Simulation summary

PF4Cl (No. 129) by LDA => electron effective mass 0.65 m₀